According to DFT-r2SCAN, Ba2O6RuZr [Fm-3m, No. 225] has a formation energy per atom of -2.83 eV atom⁻¹.
At the DFT-r2SCAN level, NbMnFeGa [F-43m] shows a formation energy per atom of -0.14 eV atom⁻¹.
According to DFT-r2SCAN, CrK2Rh2S6 [C2/m, No. 12] has a formation energy per atom of -0.93 eV atom⁻¹.
At the DFT-r2SCAN level, Ti2Pt2Zn [P4/mbm] shows a formation energy per atom of -0.78 eV atom⁻¹.
At the DFT-r2SCAN level, AgBaCoP [P4/nmm, No. 129] shows a formation energy per atom of -0.60 eV atom⁻¹.
According to r²SCAN+rVV10, C14H10Br2Cu2N4 [C2/c, No. 15] has a formation energy per atom of -0.01 eV atom⁻¹.
According to r²SCAN+rVV10, AlCsP2S7 [C2, No. 5] has a formation energy per atom of -0.79 eV atom⁻¹.
At the r²SCAN+rVV10 level, AsKLi2Se4 [I-42m, No. 121] shows a formation energy per atom of -0.90 eV atom⁻¹.
According to r²SCAN+rVV10, Br6CeRb2 [P21/c, No. 14] has a formation energy per atom of -1.93 eV atom⁻¹.
According to r²SCAN+rVV10, La2OSe2 [Pnma, No. 62] has a formation energy per atom of -2.89 eV atom⁻¹.
According to r²SCAN+U, Ba2FeCmO6 [Fm-3m, No. 225] has a formation energy per atom of -2.68 eV atom⁻¹.
At the r²SCAN+rVV10 level, Br3CuRb [I4/mmm, No. 139] shows a formation energy per atom of -1.07 eV atom⁻¹.
At the r²SCAN+U level, Cl3CrFK2 [Immm, No. 71] shows a formation energy per atom of -2.15 eV atom⁻¹.
According to DFT-r2SCAN, AuY [Pnma, No. 62] has a formation energy per atom of -0.95 eV atom⁻¹.
At the DFT-r2SCAN level, AgY3Zn2 [P4/mmm, No. 123] shows a formation energy per atom of -0.37 eV atom⁻¹.
At the DFT-r2SCAN level, CoRu2Ta [P4/mmm, No. 123] shows a formation energy per atom of -0.17 eV atom⁻¹.
According to DFT-r2SCAN, As4Ca2Rh3 [Fmmm, No. 69] has a formation energy per atom of -0.78 eV atom⁻¹.
At the DFT-r2SCAN level, Cs2F5Y [P4/mmm, No. 123] shows a formation energy per atom of -3.67 eV atom⁻¹.
At the r²SCAN+rVV10 level, C8H16CdCl4N6O2 [P-1, No. 2] shows a formation energy per atom of -0.46 eV atom⁻¹.
According to DFT-r2SCAN, NaO8Rb2 [C2/m, No. 12] has a formation energy per atom of -0.75 eV atom⁻¹.
At the DFT-r2SCAN level, Ba8InPdPt2 [P2/m, No. 10] shows a formation energy per atom of -0.52 eV atom⁻¹.
At the DFT-r2SCAN level, TlZnCrSe3 [P21/m] shows a formation energy per atom of -0.72 eV atom⁻¹.
According to DFT-r2SCAN, Ce3Pm2HoN6 [C2/m] has a formation energy per atom of -1.74 eV atom⁻¹.
According to DFT-r2SCAN, Cr3GeTa2 [P63/mmc, No. 194] has a formation energy per atom of -0.16 eV atom⁻¹.
At the r²SCAN+rVV10 level, AuCaLaTe3 [P21/m, No. 11] shows a formation energy per atom of -1.37 eV atom⁻¹.
According to DFT-r2SCAN, C3Hf2Nb4S3 [C2/c, No. 15] has a formation energy per atom of -1.14 eV atom⁻¹.
According to DFT-r2SCAN, AlHf2Zn3 [P63/mmc, No. 194] has a formation energy per atom of -0.36 eV atom⁻¹.
According to r²SCAN+U, FeO6V2 [P1, No. 1] has a formation energy per atom of -2.10 eV atom⁻¹. When FeO6V2 (phase not stated) is measured, the formation enthalpy is -1899 kJ/mol (298 K).
According to DFT-r2SCAN, Ga4RuY [Pmma, No. 51] has a formation energy per atom of -0.56 eV atom⁻¹.
At the DFT-r2SCAN level, FeNiPt2 [Pmmm, No. 47] shows a formation energy per atom of -0.27 eV atom⁻¹.
According to DFT-r2SCAN, HgTh2N2 [I4/mmm] has a formation energy per atom of -1.51 eV atom⁻¹.
According to DFT-r2SCAN, Au14CuPt [Amm2, No. 38] has a formation energy per atom of 0.01 eV atom⁻¹.